Relaxed structures from a DFT study of these cases:
- solid Fe(C5H4F)2 (C5H4F has SMILES Fc1cc[cH-]c1); molecular crystal
- gaseous Fe(C5H4F)2 (C5H4F has SMILES Fc1cc[cH-]c1)

They can include metastable forms, forms that only their symmetry keeps from distorting, and reference structures, such as a clean host or a free molecule. Many lattices were held, and may come from another functional.

The crystal (Fe(C5H4F)2), relaxed in rev-vdW-DF2 with the lattice free:
{"group": "P2_1/c", "cell": {"a": 6.763, "b": 10.643, "c": 11.424, "beta": 108.24}, "sites": [["C", "4e", 0.1159, 0.6931, 0.9586], ["C", "4e", 0.129, 0.6747, 0.4854], ["C", "4e", 0.1711, 0.6252, 0.0729], ["C", "4e", 0.1922, 0.6648, 0.6165], ["C", "4e", 0.2193, 0.7139, 0.1722], ["C", "4e", 0.295, 0.2144, 0.3186], ["C", "4e", 0.3222, 0.164, 0.8738], ["C", "4e", 0.341, 0.1262, 0.4183], ["C", "4e", 0.3844, 0.1732, 0.0049], ["C", "4e", 0.3957, 0.1947, 0.5322], ["F", "4e", 0.2153, 0.5538, 0.6804], ["F", "4e", 0.2851, 0.0533, 0.809], ["Fe", "4e", 0.4089, 0.74, 0.0658], ["H", "4e", 0.0739, 0.6513, 0.867], ["H", "4e", 0.0984, 0.5969, 0.4203], ["H", "4e", 0.1788, 0.5236, 0.0832], ["H", "4e", 0.2496, 0.1935, 0.2206], ["H", "4e", 0.2684, 0.6935, 0.2704], ["H", "4e", 0.338, 0.0245, 0.4085], ["H", "4e", 0.4171, 0.0952, 0.0698], ["H", "4e", 0.4416, 0.1534, 0.6241]]}

A free molecule (10 C, 2 F, 1 Fe and 8 H atoms), relaxed in rev-vdW-DF2:
21
pbc="F F F"
H -1.802 -0.231 2.178
H -1.711 -2.234 0.355
H 1.433 -0.312 2.428
H 1.524 -2.314 0.605
H -1.623 2.141 0.833
H -1.475 -1.107 -2.124
H 1.58 2.061 1.081
H 1.727 -1.187 -1.876
F -1.462 1.741 -1.986
F 1.834 1.659 -1.731
C -1.727 -0.108 1.1
C -1.678 -1.169 0.134
C 1.53 -0.189 1.351
C 1.578 -1.25 0.386
C -1.629 1.143 0.404
C -1.55 -0.588 -1.172
C 1.602 1.062 0.653
C 1.681 -0.669 -0.922
C -1.527 0.826 -0.984
C 1.699 0.746 -0.734
Fe -0.002 -0.022 0.025

A free molecule (10 C, 2 F, 1 Fe and 8 H atoms), relaxed in rev-vdW-DF2:
21
pbc="F F F"
H -0.986 -2.075 1.629
H -1.917 0.433 2.054
H -2.482 0.774 -1.148
H -0.359 2.444 -1.353
H 1.696 -1.91 1.132
H 0.188 2.163 1.823
H -1.586 -1.779 -1.535
H 1.86 0.934 -1.864
F 2.622 0.787 1.278
F 1.213 -1.84 -2.067
C -0.389 -1.165 1.624
C -0.884 0.165 1.846
C -1.458 0.478 -1.364
C -0.333 1.364 -1.476
C 1.019 -1.091 1.361
C 0.213 1.081 1.724
C -0.998 -0.866 -1.562
C 0.84 0.581 -1.743
C 1.364 0.291 1.43
C 0.407 -0.778 -1.794
Fe -0.03 0.008 0.006
